Calculated properties

Crystal & Symmetry & System & Theory & Remark & Result \\
\hline
Li7InO4 & No. 12 & - & DFT-PBE & - & formation energy -1.43 eV per atom \\
SnTiCa2O6 & No. 123 & - & rigid-ion Morse (force field) & without LO-TO splitting & highest zone-center phonon 861 cm⁻¹ \\
Ti6SeS5 & No. 187 & - & DFT-PBEsol & - & volume 14.6 Å³ per atom \\
GeSi2O6 & No. 21 & at 4 GPa & HSE06@PBE & - & calculated smallest direct gap 6.623 eV \\
Ni2Co3Fe5 & No. 65 & - & MACE-MPA-0 (machine-learned potential) & doubtful: it relaxed to a cell whose proportions differ from the given one's by over 8% & lowest optical phonon at the zone centre (negative if imaginary) 14.86 cm⁻¹ \\
TiZrPb2O6 & No. 123 & - & DFT-PBE & doubtful: it includes the strain energy of another functional's geometry & formation energy -2.33 eV per atom \\
ordered Sn0.3Si0.7 & No. 160 & -1% biaxial strain in the (0001) plane & DFT-PBEsol & - & lattice constant a 4.036 Å; lattice constant c 50.27 Å; density 3.882 g/cm³; mean distance to the nearest neighbour 2.407 Å; shortest distance from Si to its first shell of neighbours 2.326 Å; longest distance from Si to its first shell of neighbours 2.595 Å \\
MnTl2NaF6 & No. 139 & - & DFT-r2SCAN & - & magnetic moment 0.00 μB per atom \\
Hg2SSe & R-3m & - & DFT-PBEsol & - & formation energy -0.07 eV per atom \\
maricite NaMnPO4 & Pnma & -1.5% biaxial strain in the (100) plane, other dimensions held & DFT-PBEsol & not the ground state; doubtful & hole mass (harmonic mean over directions) 4.846 m_e \\
gray selenium (Se) & - & +1.6% biaxial strain in the (10-10) plane, other dimensions held & r2SCAN+D4 & - & energy relative to the unstrained cell 2.677 meV/atom; mean in-plane stress, positive in tension 1.083 GPa \\
Pb2OF5 & C2/m & - & DFT-PBE & doubtful: it includes the strain energy of another functional's geometry & formation energy -1.81 eV per atom \\
ordered TiGa0.5Al0.5 & No. 65 & +0.75% biaxial strain in the (100) plane & DFT-r2SCAN & - & density of states within about 0.2 eV of the Fermi level 0.718 states/eV per atom; mean Fermi velocity 3.713 10⁵ m/s \\
InCu3 & No. 164 & - & r2SCAN+rVV10 & doubtful & density of states within about 0.2 eV of the Fermi level 0.292 states/eV per atom \\
SrHfO3 & Pnma & +1.2% biaxial strain in the (001) plane & DFT-PBEsol & - & longest distance from O to its first shell of neighbours 2.096 Å; strain normal to the (001) plane -0.958 % \\
Sn2Ge2SSe3 & No. 6 & - & LDA (VWN) & - & calculated smallest direct gap 0.854 eV \\
CuSbF4 & No. 65 & at 8 GPa & PW91 & doubtful & density of states within about 0.2 eV of the Fermi level 0.391 states/eV per atom \\
Cd6S3Se2Te & P31m & +3% uniaxial strain along [1-100] & PBE0@PBE & - & calculated smallest direct gap 1.939 eV \\
Zr4CSb4 & I4/mmm & on the lattice of Zr4CAs4 & DFT-PBE & - & density of states within about 0.2 eV of the Fermi level 0.744 states/eV per atom \\
Cu7Ir & No. 123 & +0.75% uniaxial strain along [110] & SevenNet-l3i5 (machine-learned potential) & - & volume 12.3 Å³ per atom \\
ordered Ge0.7Si0.3 & No. 160 & - & HSEsol & - & calculated band gap 0.94 eV \\
Zn3CaS4 & No. 38 & - & WC & - & electron effective mass 0.19 electron masses \\
Al2Ga2InN5 & No. 8 & +1.6% uniaxial strain along [001] & DFT-PBEsol & - & energy relative to the unstrained cell 1.365 meV/atom; uniaxial stress, positive in tension 2.443 GPa \\
HgMnF4 & P-43m & - & revPBE & - & magnetic moment 0.00 μB per atom \\